formula & case & functional & remark & result \\
\hline
Pd_3 on single-layer MoSe2 & most stable of the structures adsorbed flat & r2SCAN+rVV10 & - & shortest Pd-Pd distance within the cluster 2.85 Å; shortest distance to a surface Se atom 2.38 Å; net Bader charge on the cluster 0.09 e; net Hirshfeld spin moment on the cluster 0.0 μB; adhesion energy against the free cluster frozen in this shape (positive if bound) 4.65 eV \\
Pd_6 on O-terminated TiN(111), O filling every site of the next N layer & most stable three-dimensional or standing geometry & r2SCAN+rVV10 & an idealized termination & shortest Pd-Pd distance within the cluster 2.51 Å; shortest distance to a surface O atom 2.12 Å; net Bader charge on the cluster 0.92 e; net Hirshfeld spin moment on the cluster 2.5 μB; adhesion energy against the free cluster frozen in this shape (positive if bound) 3.68 eV \\